rev-vdW-DF2 run on Ru(acac) adsorbed on Al-terminated RuAl(100), acac: acetylacetonate finished: shortest Ru–Al bond length between adsorbate and surface = 2.36 Å, shortest Ru_ads–Ru_surf distance = 3.02 Å, shortest O–Al bond length between adsorbate and surface = 1.84 Å, maximum C–C bond distance in the adsorbate = 1.50 Å, longest C–O bond in the adsorbed species = 1.31 Å, Ru–C bond length in the adsorbate = 2.24 Å